DFT results

Formula; Functional; Remark; Trans-sheet penetration energy barrier measured from the as-landed position [eV]; Trans-sheet penetration energy barrier measured from the deepest adsorption or binding site [eV]
one Co atom on free-standing pristine monolayer 1T-HfSe2; r2SCAN+rVV10; "not checked against measurements; assumes that the spin changes freely"; 1.60; 1.88